r2SCAN gives HgEu3O [#221] a formation energy of -1.46 eV/atom. r2SCAN gives Sr3Er2O5Cl2 [I4/mmm] a formation energy of -3.31 eV/atom.